{"formula": "amorphous SiO2 with 4.1 OH groups/nm²", "case": "O atom (in a molecule with no bond to the surface; bonded to H and C; accepting an H bond from O, donating an H bond to O) of intact adsorbed MeOH, areal coverage of 0.69 per square nanometer", "xc": "HSE06 ΔSCF on r2SCAN+rVV10 geometries", "remark": "not checked against measurements; one small patch, and a learned potential made the glass; the surface is metastable, as it has a lower form", "O 1s BE shift from O bonded to H and C in methanol vapor [eV]": -0.34}
{"formula": "amorphous In-Ga-Zn oxide (In:Ga:Zn = 2:1:2)", "case": "O atom (bonded to 1 In and 2 Zn; 3.13 Å from the defect) at interstitial H (charge +1; as a hydroxyl; nearest metals In at 2.5 Å, Zn at 2.7 Å, In at 2.8 Å, Ga at 2.9 Å and In at 3.1 Å)", "xc": "LAK on r2SCAN geometries", "remark": "such values missed their lab check; a learned potential made the glass", "C_Q(¹⁷O) [MHz]": 3.81}
{"formula": "amorphous oxide of In and Zn in the atomic ratio 2:1", "case": "O atom (bonded to 2 In and 2 Zn; 2.78 Å from the defect) at interstitial H (charge -1; as a hydroxyl; nearest metals Zn at 2.3 Å, Zn at 2.5 Å, In at 2.7 Å, In at 2.9 Å and In at 2.9 Å)", "xc": "DFT-r2SCAN", "remark": "such values missed their lab check; a learned potential made the glass; it may ionize in a larger cell; metals trap two of the electrons, and in HSE06 such forms are almost never as stable as charge +1; includes a lasting rearrangement of the glass", "C_Q(¹⁷O) [MHz]": -1.15, "electric-field-gradient (EFG) asymmetry η": 0.12}
{"formula": "gas-phase atomization of HfI to Hf + I", "xc": "B2GP-PLYP-D3(BJ)//ωB97X-D3(BJ)", "remark": "not checked against measurements; includes a large, rough spin-orbit shift; spin-contaminated; an atom's spin-orbit lowering may be too small", "bond dissociation energy D_0 [eV]": 3.56}
{"formula": "clean bixbyite In2O3(111) surface", "case": "etch step CF4(g) → CF3 (on 1 O) + F (on 2 In) (CF4 breaking its C-F bond), in-plane cell area of 1.78 nm²", "xc": "r2SCAN+rVV10", "remark": "charges from the smooth valence density", "total Bader charge of the gas-derived atoms at the transition state [e]": -0.24, "total Bader charge of the gas-derived atoms in the adsorbed product state [e]": -0.27}
{"formula": "H substituting for one Si atom at a depth of 1.5 Å in Si-terminated CoSi2(111)", "case": "H sits at the side of the vacancy, whose formation is included", "xc": "BEEF-vdW on rescaled rev-vdW-DF2 geometries", "remark": "the same calculation in rev-vdW-DF2 missed its lab check on pure metals; the thin clean slab is slightly more stable with its upper planes slid; metastable, as the impurity lies lower away from the site", "substitution energy (H taken from gaseous ½ H2, Si returned to solid Si) [eV]": 2.26, "impurity segregation energy, E(this site) − E(same site type 6.1 Å deep) [eV]": 0.09}
{"formula": "bare Ru(0001)", "case": "reaction HfCl4 → HfCl3* + Cl* at a full inhibitor layer of butylamine (bound by BuNH2 → C4H10N* + ½ H2; 2.5 per nm²), less one molecule per cell,, 1.57 nm² cell, gas at 10 Pa", "xc": "transition-state theory on r2SCAN+rVV10", "remark": "not checked against measurements; the product can fall back, so it assumes a further step that takes 1 s; with estimated vibrations", "log10(net TOF / s⁻¹) at 150 °C, without competing reactions": -0.8, "log10(net TOF / s⁻¹) at 250 °C, without competing reactions": -0.6, "log10(net TOF / s⁻¹) at 350 °C, without competing reactions": -0.4}
{"formula": "gaseous Cu(NH2)", "xc": "ωB97M-V//PBE0-D3(BJ)", "ground-state spin multiplicity (2S+1)": 1}